Calculated properties

## bulk GaN (P63mc) in which mercury occupies 6.25% of the gallium positions (impurity density 2.7×10²¹ cm⁻³), neutral dopants in a periodic supercell, undoped r2SCAN lattice parameters, without SOC
DFT-r2SCAN results
remark: not checked against measurements
doping-induced conduction band edge shift (aligned at the host cores): -0.081 eV
CBM spectral weight: 98 %
fraction of the conduction band edge state on mercury: 4.7 %
CB edge exchange splitting (minority spin minus majority spin): 0.065 eV

## Pb-substituted 4H-SiC (P63mc, 6.25% of Si atoms replaced, dopant density 3.0×10²¹ cm⁻³), r2SCAN cell dimensions of the dopant-free crystal, periodic neutral dopants, h site 4-fold coordinated by C, local point group 3m, spin-orbit effects excluded
DFT-r2SCAN results
remark: not checked against measurements; another form is close in energy, and other methods may prefer it
doping-induced conduction band edge shift (aligned at the host cores): 0.180 eV
CBM spectral weight: 91 %
fraction of the conduction band edge state on lead: 4.8 %

## Ga-doped diamond (Fd-3m) with [Ga] = 2.8×10²¹ cm⁻³ (1.56 at.% on C sites), neutral dopants in a periodic supercell, undoped r2SCAN lattice parameters, without SOC
LAK on r2SCAN geometries results
remark: not checked against measurements; its carriers are neither clearly free nor bound
doping-induced conduction band edge shift (aligned at the host cores): 0.080 eV
CBM spectral weight: 92 %
fraction of the conduction band edge state on gallium: 2.5 %
CB edge exchange splitting (minority spin minus majority spin): 0.004 eV

## 2H-MoTe<sub>2</sub>:P (P63/mmc, [P] = 4.1×10²⁰ cm⁻³, 1.56% of Te sites), layered crystal in bulk form, neutral dopant superlattice, r2SCAN+rVV10 cell parameters of the undoped host, SOC excluded
r2SCAN on r2SCAN+rVV10 geometries results
remark: not checked against measurements; its carriers are neither clearly free nor bound
doping-induced conduction band edge shift (aligned at the host cores): 0.026 eV
CBM spectral weight: 97 %
fraction of the conduction band edge state on phosphorus: 0.3 %
CB edge exchange splitting (minority spin minus majority spin): 0.014 eV